Calculated properties

[rev-vdW-DF2] CuSnF3 (#160): net magnetic moment μ = 0.00 μB per atom